Simulation summary

| Compound | Method | Remark | Result |
|---|---|---|---|
| junction between HgCdSe (Hg fraction 0.1875) and InAsSb (Sb fraction 0.25) (substrate: GaSb(110)) | HSE06 + spin-orbit coupling | - | hole barrier from the first layer into the second -0.913 eV; calculated first layer's gap 1.038 eV; calculated second layer's gap 0.081 eV |
| P4/nmm HfSiS(001) deposited on P2/c gadolinium tantalate (11-1) | r2SCAN+rVV10 | this method failed a lab check: work of separation | work of separation 0.67 J/m² |